First-principles data

## Ir₂NiW (P4/mmm)
PBEsol results
volume: 13.6 Å³/atom

## GeNiO₆Y₂ (R3̄)
HSE06 results
remark: without LO-TO splitting
highest zone-center phonon frequency: 737 cm-1

## GaAl4As4Sb (I-4m2)
r2SCAN results
remark: without LO-TO splitting
highest zone-center phonon frequency: 382 cm-1

## KLi₂P (R3m)
PBEsol+SOC results
theoretical smallest direct gap: 0.404 eV

## LaO₅Pd₂Y (Pm)
r2SCAN+D3(BJ)-ATM results
mean electron effective mass: 1.40 m_e

## CdSTe₂Zn₂ (I4̄m2), under uniaxial strain of +3% in the [001] direction
MACE-MPA-0 (machine-learned potential) results
volume: 28.7 Å³/atom

## CoLaY (Immm), under 4 GPa
PET-OMat-S (machine-learned potential) results
remark: without LO-TO splitting
highest zone-center phonon frequency: 190 cm-1

## AlGa₃N₃Sb (Amm2)
r2SCAN results
density: 5.679 g/cm³
mean distance to the nearest neighbour: 2.041 Å
lattice constant a: 3.264 Å
lattice constant b: 7.070 Å
lattice constant c: 10.13 Å
mean distance from the N site to its 4 nearest neighbours: 2.036 Å